Calculated properties

compound; symmetry; system; method; remark; result
vacancy-ordered double perovskite RuK2Br6; -; Se-on-Br substitution (Se_Br), substitution level 1/24; DFT (r2SCAN); doubtful; "spin polarization around the Fermi energy -69.84 %; total magnetization of the cell 5 μB"
Heusler ZrNi2In; Fm-3m; (110) surface, 8.8 Å film; DFT (r2SCAN); -; mean density of states in a window of roughly ±0.2 eV centred on E_F 0.665 states/eV per atom
Zr5C4N; Immm, orthorhombic; neutral missing Zr atom (V_Zr) (site 3 of 3), 30-atom supercell, referenced to the pure elements; DFT-PBEsol; -; ΔE_f 8.03 eV
Co3ZnGa2; P4/mmm; Fe substituting for Co (next to 8 Ga), 1 in 12; DFT-PBEsol; -; "a 2.837 Å; c-axis lattice parameter 8.492 Å; average distance from the dopant site to its 8 nearest neighbors 2.459 Å; relative variation of the volume per atom 0.075 %"